First-principles data

Ti12Mg5LiO30(010) surface [Amm2] | DFT (r2SCAN) | ionization potential (IP) 6.61 eV
Na2Mo4O13 [P-1], (100) surface | DFT (r2SCAN) | ionization potential (IP) 6.69 eV
CdHg2TeSe2(100) surface [Cmc2_1] | r2SCAN+rVV10 | ionization potential (IP) 5.55 eV
Ca3Li4Si2N6(20-1) surface [C2/m] | DFT (r2SCAN) | ionization potential (IP) 3.15 eV
Ga2SiO5(001) surface [C2/c] | DFT (r2SCAN) | ionization potential (IP) 7.95 eV
ThCu2Cs2S4(110) surface [Pnnm] | DFT (r2SCAN) | ionization potential (IP) 3.69 eV
LaCaGe3(011) surface [Fddd] | DFT (r2SCAN) | ionization potential (IP) 3.56 eV
ZnBeS2 [Pna21], (010) surface | DFT (r2SCAN) | ionization potential (IP) 6.56 eV
In4Hf3O12 [P-1], (111) surface | DFT (r2SCAN) | ionization potential (IP) 6.84 eV
NaBa3Hf3O8F3 [P4/nmm], (001) surface | r2SCAN+rVV10 | ionization potential (IP) 5.63 eV
BiAgP2S6(100) surface [P2_1] | r2SCAN+rVV10 | ionization potential (IP) 6.16 eV
ZnRbP(11-24) surface [P6_3/mmc] | DFT (r2SCAN) | ionization potential (IP) 3.25 eV
RhMg4LiF12(100) surface [I4_1md] | DFT (r2SCAN) | ionization potential (IP) 7.64 eV
zinc phosphorus trisulfide (Zn2P2S6) [P-1], (001) slab | DFT (r2SCAN) | ionization potential (IP) 6.63 eV
lutetium oxysulfide (Lu2O2S) [P-3m1], (01-11) slab | DFT (r2SCAN) | ionization potential (IP) 5.49 eV
MoWTaKSe6(0001) surface [P-6] | r2SCAN+rVV10 | ionization potential (IP) 1.93 eV
Sc3KO5(100) surface [P2_1/m] | r2SCAN+rVV10 | ionization potential (IP) 5.11 eV
PtGe2O6(110) surface [P4_2/mnm] | DFT (r2SCAN) | ionization potential (IP) 7.18 eV
GaBeZnCuS4(120) surface [P222_1] | r2SCAN+rVV10 | ionization potential (IP) 5.49 eV
beryllium selenide (BeSe) [P6_3mc], (11-20) slab | r2SCAN+rVV10 | ionization potential (IP) 6.25 eV
Ba4Sb2Te(111) surface [Pbam] | r2SCAN+rVV10 | ionization potential (IP) 2.48 eV
MoWS4(001) surface [Pnma] | DFT (r2SCAN) | ionization potential (IP) 5.59 eV
iron(III) antimonate (FeSbO4) [P-42_1m], (110) slab | DFT (r2SCAN) | ionization potential (IP) 7.05 eV
Be2AsN3(100) surface [Cmc2_1] | DFT (r2SCAN) | ionization potential (IP) 6.61 eV